Computed values

ωB97M-V/SMD//B3LYP-D4 with no outer waters run on [In(NCS)(H2O)5]²⁺ complex in water, octahedral, singlet, ligand bound by 1 N; ligand, in any protonation state: thiocyanate finished: Wiberg bond order of the In–N bond to the ligand = 0.51, lowest In–OH2 Wiberg bond index = 0.30, max Wiberg BO for In–aqua bonds = 0.31